Computed values

PBE0-D3(BJ)//ωB97X-D3(BJ) predicts that the unimolecular gas-phase decomposition of SiH(NiPr2) to SiH + NiPr2 (remark: not checked against measurements) has a bond strength (BDE, 0 K) of 3.89 eV.